First-principles data

| formula | space group | system | theory | D(E) averaged from about 0.2 eV below to about 0.2 eV above E_F [states/eV per atom] |
|---|---|---|---|---|
| orthorhombic Ru₃Rh | Imm2, no. 44 | (100) slab, 8.1 Å thin film | PBEsol | 1.525 |